Simulation summary

CuPd7Ag10 [P1], far pair
functional: DFT-r2SCAN
d_min(Cu–Cu): 4.861 angstrom

Cu2Ru10Ir15Co9 [P3], far pair
functional: DFT-r2SCAN
d_min(Cu–Cu): 4.840 angstrom

Mg2CuPt11Ga2 [I4mm], middle pair
functional: DFT-r2SCAN
d_min(Cu–Cu): 3.813 angstrom

Mg7CuSi4 [Pm], far pair
functional: DFT-r2SCAN
d_min(Cu–Cu): 4.078 angstrom